{"formula": "Mg₄GeSe₅", "sg": "I4/m", "xc": "DFT (PBEsol)", "remark": "doubtful: two programs disagree under PBEsol", "static dielectric constant κ": 50.2}
{"formula": "CsClF₆", "sg": "R3̄", "case": "+0.8% biaxial strain in the (0001) plane", "xc": "DFT (PBEsol)", "static dielectric constant κ": 9.5}
{"formula": "Mg₄InGaSb₂N₈", "sg": "Pm", "xc": "DFT (PBEsol)", "remark": "doubtful", "static dielectric constant κ": 10.2}
{"formula": "Mg₂Cd₂SeS₃", "sg": "P1", "xc": "DFT (PBEsol)", "static dielectric constant κ": 10.1}